Calculated properties

Crystal; System; Functional; Remark; Shortest bond length Zr-O [Å]; Longest bond length Zr-O [Å]; Bond length Zr-Cl (to the adsorbate) [Å]
bare monoclinic ZrO2(-111); "surface Zr atom (bonded to 7 O, and to Cl of the adsorbate; 1.4 Å below the adsorbate-free surface's top heavy atom) beside the adsorbed product of the step HfCl3* → HfCl2* + Cl* (earlier: HfCl4 dissociates at its bond to Cl), coverage 0.75 per nm²"; r2SCAN+rVV10; the product may have lower forms; 2.00; 2.38; 3.14